Calculated properties

At the r2SCAN level, the point defect Fe_i in ordered In0.25Al0.75P (space group #215) (chemically ordered alloy) (remark: a lower state may be missing) shows a local magnetic moment on the Fe atom in charge state +1, within its PAW sphere of 2.61 μ_B and a local magnetic moment on the Fe atom in charge state 0, within its PAW sphere of 2.01 μ_B.